Within r2SCAN, LaAuS₂ in No. 57 is found to have a theoretical largest eigenvalue gap in the neighborhood of the Fermi level of 1.596 eV and a theoretical ε(lowest unoccupied) − ε(highest occupied) of 1.596 eV. Within rev-vdW-DF2, TaGaOBr₃Cl in No. 1 is found to have a ρ of 5.067 g cm⁻³, a mean NN distance of 2.442 Å, a lattice constant a of 6.790 Å, a b lattice parameter of 7.733 Å, a c-axis length of 8.310 Å and an avg. NN distance (Cl) of 2.367 Å.